HSE06 predicts that the (11-20) surface of rhombohedral Li2YO6I (space group R-3, rhombohedral) (7.7 Å thick film) has a surface energy σ of 1.53 J/m².